Calculated properties

Compound  System  Theory  Remark  Segregation energy from substitutional solution in bulk rhodium (negative when the solute is bound) [eV]
Ti at the fcc Rh Σ9 (221)[1-10] symmetric tilt GB  substituting for Rh 0.6 Å from the boundary plane, one solute atom per 0.87 nm²  r2SCAN  this method missed its lab check  0.24